First-principles data

Calculations on a pair made of aluminum substituting for silicon and boron substituting for silicon in sinoite (disilicon dinitride oxide) (charge +1, spin 3/2, about C1 symmetry, nucleus: B with 1 O at 1.43 Å and 3 N at 1.54 to 1.66 Å, part of the defect, 1.59 Å from the atom with the most spin) with r²SCAN on HSE06 geometries (remark: in a test radical the isotropic part was over 25% off the all-electron value) yield an a_iso(¹¹B) of -12.5 MHz and a ¹¹B anisotropic hyperfine constant b (A∥ = a + 2b) of 0.52 MHz.

With PBEsol on HSE06 geometries, we obtain for a pair made of carbon substituting for nitrogen and silicon substituting for boron in boron nitride (BN) [F-43m] (charge +1, spin 1/2, about C3v symmetry, nucleus: B with 4 N at 1.56 Å, 2.83 Å from the atom with the most spin, mean of 3 alike) (remark: probably depends on the cell's size) an a_iso(¹¹B) of -2.82 MHz, a ¹¹B anisotropic hyperfine constant b (A∥ = a + 2b) of 0.30 MHz, a nuclear quadrupole coupling constant of ¹¹B of 0.06 MHz and a Voronoi atomic spin population ρ of -0.001 electrons.

Calculations on a pair made of an arsenic-on-gallium antisite defect and boron substituting for gallium in ZB gallium(III) arsenide (charge +1, spin 1/2, about Cs symmetry, nucleus: B with 4 As at 2.13 to 2.16 Å, part of the defect, 2.13 Å from the atom with the most spin) with HSE06 hybrid DFT (remark: in a test radical the isotropic part was over 25% off the all-electron value) yield an a_iso(¹¹B) of 6.18 MHz and a ¹¹B anisotropic hyperfine constant b (A∥ = a + 2b) of 1.45 MHz.

With PBEsol on HSE06 geometries, we obtain for a pair made of boron substituting for aluminum and boron substituting for aluminum in wurtzite aluminum nitride (charge -1, spin 1/2, about C1 symmetry, nucleus: B with 4 N at 1.52 to 1.72 Å, part of the defect, 3.79 Å from the atom with the most spin) (remark: this charge is never the stable one) an a_iso(¹¹B) of -0.28 MHz, a ¹¹B anisotropic hyperfine constant b (A∥ = a + 2b) of 0.24 MHz, a nuclear quadrupole coupling constant of ¹¹B of -1.29 MHz and a Voronoi atomic spin population ρ of 0.001 electrons.

With DD-PBE0 on HSE06 geometries, we obtain for a pair made of boron substituting for silicon and sulfur substituting for oxygen in α-quartz silicon dioxide (charge +2, spin 1/2, about C1 symmetry, nucleus: B with 3 O at 1.32 to 1.52 Å, part of the defect, 3.53 Å from the atom with the most spin) an a_iso(¹¹B) of -0.66 MHz, a ¹¹B anisotropic hyperfine constant b (A∥ = a + 2b) of 0.62 MHz, a nuclear quadrupole coupling constant of ¹¹B of 3.23 MHz and a Voronoi atomic spin population ρ of 0.000 electrons.